First-principles data

Dimethylbis(methylcyclopentadienyl)hafnium adsorbed on TiN(111) + 1 ML O (next-layer N sites) + 1/3 ML H (on O) (surface cell area 1.62 nm²) was studied in transition-state theory on optB88-vdW//r2SCAN+rVV10 (remark: not checked against measurements), where its Arrhenius activation energy for molecular desorption (250 °C) equals 1.04 eV, its log10 k_des (k_des in s⁻¹) for desorption of the intact molecule at 150 °C equals 5.1, its log10 k_des (k_des in s⁻¹) for desorption of the intact molecule at 250 °C equals 7.5, its log10 k_des (k_des in s⁻¹) for desorption of the intact molecule at 350 °C equals 9.1 and its log10 k_des (k_des in s⁻¹) for desorption of the intact molecule at 450 °C equals 10.2.
Within transition-state theory on ωB97M-V//r2SCAN+rVV10, tris(cyclopentadienyl)lanthanum adsorbed on a full inhibitor layer of butanethiol (bound by BuSH + OH* → C4H9S* + H2O; 3.3 per nm²) on amorphous HfO2 with 6.7 OH per nm² (1.19 nm² cell) (remark: not checked against measurements; one patch of a glass that a learned potential made; with estimated vibrations) is found to have an Arrhenius activation energy for molecular desorption (250 °C) of 1.48 eV, a log10 k_des (k_des in s⁻¹) for desorption of the intact molecule at 150 °C of 1.4, a log10 k_des (k_des in s⁻¹) for desorption of the intact molecule at 250 °C of 4.8 and a log10 k_des (k_des in s⁻¹) for desorption of the intact molecule at 350 °C of 7.1.